DFT results

HSE06 hybrid DFT run on tetragonal Ti3InAl2(1 1 0) surface (space group P4/mmm, no. 123), film thickness 4.0 Å finished: WF = 4.00 eV
DFT (PBEsol) run on tetragonal HfAgGe2(1 0 0) surface (space group P4/nmm, no. 129), film thickness 9.6 Å finished: WF = 4.52 eV
r2SCAN meta-GGA run on LiInF3 (space group P-1), (110) surface, 8.8 Å film finished: WF = 5.25 eV
r2SCAN meta-GGA run on FePt2Ni8, (100) film, roughly 12 angstroms thick, using the ordered phase's crystallographic axes, outermost platinum atoms replaced by manganese finished: WF = 3.98 eV
HSE06 hybrid DFT run on Ti6Ga2O (space group Fm-3m), (111) surface, 9.3 Å film finished: WF = 4.37 eV
SCAN+rVV10 run on Mn2GaGe (space group I4mm), (110) surface, 7.7 Å film finished: WF = 4.54 eV
vdW-DF2 run on tetragonal Rh5Ni(1 1 0) surface (space group P4/mmm, no. 123), film thickness 7.5 Å finished: WF = 5.15 eV
DFT (PBEsol) run on La3Bi2Se (space group P-3m1), (10-10) surface, 7.8 Å film finished: WF = 2.97 eV